Formula; Space group; System; Theory; Remark; Result
Mo3Sn; Pm-3n; on the lattice of Mo3Al; HSE06; -; density of states N(E) averaged over approximately E_F ± 0.2 eV 0.414 states/eV per atom
TiVMoCo; F-43m; -; PBEsol; -; "density of states N(E) averaged over approximately E_F ± 0.2 eV 0.652 states/eV per atom; average electron speed at the Fermi level 2.476 10⁵ m/s; Voigt–Reuss–Hill shear modulus 99.97 GPa; Hill-averaged Young's modulus 259.9 GPa; c11 401.1 GPa; c12 124.2 GPa"
Hg4MgS5; R-3m; -; r2SCAN; doubtful; density of states N(E) averaged over approximately E_F ± 0.2 eV 0.342 states/eV per atom
LaPt2Ag3; P6/mmm; -; r2SCAN+rVV10; -; density of states N(E) averaged over approximately E_F ± 0.2 eV 0.251 states/eV per atom
Rh2In2Sn; P-3m1; +3% biaxial strain in the (0001) plane, other dimensions held; LDA; -; density of states N(E) averaged over approximately E_F ± 0.2 eV 0.569 states/eV per atom
NaCl-type LaO; -; -1.5% biaxial strain in the (001) plane; HISS+SOC; -; "density of states N(E) averaged over approximately E_F ± 0.2 eV 0.385 states/eV per atom; average electron speed at the Fermi level 9.332 10⁵ m/s"
HfNb3Ga2N2; P3m1; -; r2SCAN; -; density of states N(E) averaged over approximately E_F ± 0.2 eV 0.495 states/eV per atom
Nb2Ta2CN2; Imm2; -; LDA; -; density of states N(E) averaged over approximately E_F ± 0.2 eV 0.441 states/eV per atom
Ba2HfTiRh2As4; C222; on the lattice of Ba2HfTiRh2P4; HSE06; -; density of states N(E) averaged over approximately E_F ± 0.2 eV 0.313 states/eV per atom
Pt3Se4Te2; P3m1; -; LDA; -; density of states N(E) averaged over approximately E_F ± 0.2 eV 0.336 states/eV per atom
Hf2Ta2CN3; P4mm; -; r2SCAN; -; density of states N(E) averaged over approximately E_F ± 0.2 eV 0.311 states/eV per atom
La2Rh; Fm-3m; -; HSE06; -; "density of states N(E) averaged over approximately E_F ± 0.2 eV 0.846 states/eV per atom; average electron speed at the Fermi level 4.635 10⁵ m/s; c11 119.3 GPa; c12 27.08 GPa; c44 -11.64 GPa"